First-principles data

## Mo2Te3Se [P3m1], evaluated at temperature T = 300 K
r2SCAN+rVV10 results
κ-weighted median phonon group velocity for transport along the least conductive direction: 1.4 km s⁻¹
median τph (heat carriers, lowest-κ direction): 120 ps

## Ag2SnTe3 [Cmc21]
HSE06 with spin–orbit coupling results
thermopower S (undoped, c direction, 300 K): -430 μV/K
thermopower S (undoped, c direction, 600 K): -225 μV/K
thermopower S (undoped, c direction, 900 K): -100 μV/K

## Th3P4-type La3Te4
DFT-r2SCAN results
electron-phonon interaction constant λel-ph: 0.90
percentage of the electron-phonon coupling constant λ from the three lowest branches: 11 %
superconducting transition temperature: 4.7 K
anisotropic Tc: 4.9 K
McMillan superconducting critical temperature: 4.8 K
Allen-Dynes superconducting critical temperature: 5.0 K
expt.: superconducting temperature 5.3 K (Th3P4 type)

## SrZrGeO5 [C2/c]
DFT-r2SCAN results
mean Sr on-site force constant: 115 N/m
mean Zr on-site force constant: 359 N/m
mean Ge on-site force constant: 569 N/m
mean O on-site force constant: 225 N/m